1. Al adatom on Ru(0001) precovered with 13.2 Al atoms per nm², periodic surface cell of 1.59 square nanometres: rev-vdW-DF2 (remark: this method missed its lab check on clean surfaces; the surface itself rearranges; the search may have missed a lower arrangement of the layer; the clean surface's cell may differ in width) shift in adsorption energy vs. the clean surface (positive if weaker) 0.18 eV
2. N2* on Ir(111) bearing 2.5 pre-adsorbed N,N′-dimethylacetamidinate (Me-amd) ligands per nm², 1.61 nm² cell, Me-amd: N,N'-dimethylacetamidinate: rev-vdW-DF2 (remark: this method missed its lab check on clean surfaces; the clean surface's cell may differ in width) shift in adsorption energy vs. the clean surface (positive if weaker) 0.01 eV
3. HI adsorbed on Rh(111) precovered with 1.9 (EtCp) per nm², 1.57 nm² cell: rev-vdW-DF2 (remark: this method missed its lab check on clean surfaces; an adsorbed state may be short-lived; the clean surface was searched harder than the layer; the clean surface's cell may differ in width) shift in adsorption energy vs. the clean surface (positive if weaker) 0.21 eV
4. RuCl2(CO)3 adsorbed on CsCl-type RuSi(110), Ru/Si termination, I precoverage 4.1 nm⁻², periodic surface cell of 0.97 square nanometres: rev-vdW-DF2 (remark: this method missed its lab check on clean surfaces; it binds differently on the clean surface) shift in adsorption energy vs. the clean surface (positive if weaker) 1.38 eV
5. Si2H6 adsorbed on Si-terminated CoSi2(111) precovered with 3.4 ethylcyclopentadienyl (EtCp) per nm², periodic surface cell of 1.49 square nanometres: r2SCAN+rVV10//rev-vdW-DF2 (remark: the same calculation in rev-vdW-DF2 missed its lab check on clean surfaces; the layer has a lower arrangement that the search missed; the clean surface's cell may differ in width) shift in adsorption energy vs. the clean surface (positive if weaker) -0.03 eV
6. SiHCl3(ads) on C54-TiSi2(111) (Si-term., 5.9 I/nm² preadsorbed), periodic surface cell of 1.36 square nanometres: optB88-vdW//rev-vdW-DF2 (remark: the same calculation in rev-vdW-DF2 missed its lab check on clean surfaces; a pose with a barely broken bond is lower; an adsorbed state may be short-lived; the layer has a lower arrangement that the search missed) shift in adsorption energy vs. the clean surface (positive if weaker) -0.04 eV
7. MoOCl3(ads) on CH3-precovered Mo(110) with a CH3 areal density of 7.1 × 10^14 cm⁻², periodic surface cell of 1.12 square nanometres: rev-vdW-DF2 (remark: this method missed its lab check on clean surfaces; the layer rearranges into a higher form than its reference, and a lower one may exist; an adsorbed state may be short-lived; it may split as it lands) shift in adsorption energy vs. the clean surface (positive if weaker) 2.62 eV
8. Ru(EtCp)2 adsorbed on Al-terminated RuAl(100) precovered with 22.3 Ru per nm², periodic surface cell of 1.61 square nanometres: r2SCAN+rVV10//rev-vdW-DF2 (remark: the same calculation in rev-vdW-DF2 missed its lab check on clean surfaces; may include the slab's own magnetism; an adsorbate's ring lies on the surface, and has nearly left its metal; it may split as it lands; the search may have missed a lower arrangement of the layer; it binds differently on the clean surface) shift in adsorption energy vs. the clean surface (positive if weaker) -4.50 eV